With DD-PBE0 on HSE06 geometries, we obtain for B on Al's site next to B on Al's site in wurtzite AlN in P63mc (charge +1, spin 1/2, about C1 symmetry, nucleus: Al with 4 N at 1.88 to 1.93 Å, 4.29 Å from the atom with the most spin) (remark: the isotropic part lacks core polarization) an isotropic ²⁷Al hyperfine coupling a of 16.1 MHz and an axial ²⁷Al hyperfine coupling b (A∥ = a + 2b) of 2.78 MHz.
Calculations on C on Al's site next to F on O's site in alpha-Al2O3 in R-3c (charge +3, spin 1/2, about C1 symmetry, nucleus: Al with 5 O at 1.81 to 2.00 Å, 2.0 Å from the atom with the most spin) with DD-PBE0 on HSE06 geometries (remark: the isotropic part lacks core polarization) yield an isotropic ²⁷Al hyperfine coupling a of -12.8 MHz and an axial ²⁷Al hyperfine coupling b (A∥ = a + 2b) of 1.01 MHz.